DFT results

We ran r²SCAN ΔSCF on a Ca substitutional on Zr (CaZr) in m-zirconium(IV) oxide (charge -2, atom: Zr with 7 O at 1.96 to 2.32 Å, 3.9 Å from the defect) (remark: such values missed their lab check, which had only other elements) and found that its Zr 3d XPS chemical shift relative to the defect-free host is -0.50 eV, its Zr 3d initial-state CLS vs. defect-free bulk is -0.54 eV and its final-state contribution to the Zr 3d core-level shift relative to the perfect crystal is 0.04 eV.